SCAN+rVV10 run on CdMgS2 (I-42d) finished: volume = 23.6 Å³ per atom
r²SCAN run on Sn5SSe3Te (R3m) finished: ΔHf = -0.37 eV per atom
rMS-RPBEl run on SiSSe (P21/c), +1% uniaxial strain along [001] (remark: doubtful) finished: harmonic mean of the directional hole effective masses = 2.252 m0
AM05 run on BaPd (Pnma) (remark: doubtful: it includes the strain energy of another functional's geometry) finished: ΔHf = -0.45 eV per atom